When an O atom (bonded to 3 In and 1 Ga; 3.14 Å from the defect) at an O vacancy (charge 0; the missing O was bonded to 2 Ga and 1 Zn; nearest metals Ga at 1.4 Å, Ga at 1.6 Å, Zn at 2.2 Å, Ga at 3.3 Å and In at 3.3 Å) in amorphous InGaZnO4 of low density (5.24 g/cm³) is calculated with HSE06 on r2SCAN geometries (remark: such values missed their lab check; a learned potential made the glass; the sign means little, as η is near 1), the C_Q(¹⁷O) is 2.61 MHz. When an O atom (bonded to 2 In and 1 Zn; 3.71 Å from the defect) at an O vacancy holding one H (charge -1; as H on metal; the missing O was bonded to 3 In and 1 Zn; nearest metals Zn at 1.8 Å, In at 2.2 Å, In at 2.7 Å, In at 2.8 Å and In at 3.4 Å) in amorphous phase of In-Ga-Zn-O with 2:1:1 cation stoichiometry is calculated with LAK on r2SCAN geometries (remark: such values missed their lab check; a learned potential made the glass; it may ionize in a larger cell; metals trap two of the electrons, and in HSE06 such forms are almost never as stable as charge +1), the C_Q(¹⁷O) is -1.99 MHz.